| compound | system | theory | remark | result |
|---|---|---|---|---|
| O-precovered Ru(0001) (0.25 ML, hcp sites, 2×2) | F atom (bonded to Ta, and to Ru of the surface) of intact adsorbed TaF5, θ = 0.99 nm⁻² | r2SCAN+rVV10 | - | bond distance R(F–Ta) 2.01 Å; distance from adsorbate F to the bonded surface Ru atom 2.22 Å; height along the surface normal, measured from the adsorbate-free slab's topmost heavy atom 1.0 Å |
| bare C54-TiSi2(001) | C atom (in C3H9Si; bonded to 3 H and Si, and to Ti of the surface) of reacted SiMe3Cl (split into C3H9Si (on Si and Ti) and Cl (on Ti)), coverage 0.64 per nm² | PBEsol ΔSCF on r2SCAN+rVV10 geometries | its lab check passed, but had no case like this; the thin slab distorts; the surface is metastable, as it has a lower form; other products may be lower | C 1s core-electron binding energy (CEBE) from EF on a scale anchored to one measured line 284.56 eV |